Simulation summary

the gas-phase ligand exchange V(N(CH3)2)4 + Si2H6 → VH(N(CH3)2)3 + CH3N(CH3)SiH2SiH3 was studied in transition-state theory with Eckart tunneling on PW6B95-D3(BJ)//ωB97X-D3(BJ) (remark: not checked against measurements), where its log10 rate constant (cm3 molecule-1 s-1, 100 °C, high-P limit) equals -21.7, its log10 rate constant (cm3 molecule-1 s-1, 200 °C, high-P limit) equals -20.4, its log10 rate constant (cm3 molecule-1 s-1, 300 °C, high-P limit) equals -19.5 and its log10 rate constant (cm3 molecule-1 s-1, 400 °C, high-P limit) equals -18.9.